DFT results

Within r²SCAN on HSE06 geometries, Hᵢ-V_Al in α-Al₂O₃ (charge 0, spin 1, about C1 symmetry, nucleus: O with 3 Al at 1.87 to 1.96 Å, 2.98 Å from the atom with the most spin) (remark: the ground state is unsure) is found to have a ¹⁷O NQCC of -11.1 MHz and an integrated spin magnetization in the atom's Voronoi volume of 0.678 electrons.
A surface N atom (bonded to H and 3 Ga; donating an H bond to F; 1.6 Å below the surface's top heavy atom; one of 6 alike) of GaN(10-10), with one F on each top Ga and one H on each top N was studied in HSE06 ΔSCF on r²SCAN+rVV10 geometries (remark: its lab check passed, but had no case like this), where its N 1s XPS binding energy on the vacuum scale with single-line experimental calibration equals 404.87 eV and its ΔBE(N 1s) vs. the substrate peak equals 0.99 eV.
the gas-phase dissociation SiF3(NEtMe) → SiF3 + NEtMe was studied in B2GP-PLYP-D3(BJ)//ωB97X-D3(BJ) (remark: not checked against measurements), where its bond dissociation energy at 0 K equals 4.49 eV.
the gas-phase dissociative electron attachment e⁻ + TiCpBr → TiBr + Cp⁻ was studied in B2GP-PLYP-D3(BJ)//ωB97X-D3(BJ) (remark: not checked against measurements), where its 0 K thermochemical limit for the reaction equals 2.90 eV.